Calculated properties

At the collision-limit rate theory on PBE0-D3(BJ)//ωB97X-D3(BJ) level, the gas-phase formation of AlHF<sub>2</sub> and GeH<sub>3</sub>F from AlF<sub>3</sub> and GeH<sub>4</sub> via ligand exchange (remark: not checked against measurements; no saddle was found, and the real rate may be far lower) shows a log10 k<sub>∞</sub> at 100 °C (upper limit, k<sub>∞</sub> in cm³ molecule⁻¹ s⁻¹) of -23.7, a log10 k<sub>∞</sub> at 200 °C (upper limit, k<sub>∞</sub> in cm³ molecule⁻¹ s⁻¹) of -20.4, a log10 k<sub>∞</sub> at 300 °C (upper limit, k<sub>∞</sub> in cm³ molecule⁻¹ s⁻¹) of -18.2 and a log10 k<sub>∞</sub> at 400 °C (upper limit, k<sub>∞</sub> in cm³ molecule⁻¹ s⁻¹) of -16.7.